Cu [Fm-3m, #225], vacancy-trapped helium, He at a site neighboring 12 Cu by r2SCAN -> minimum He-Cu distance 2.56 Å, off-centre distance of helium from the closest ideal copper site (vacated) 0.00 Å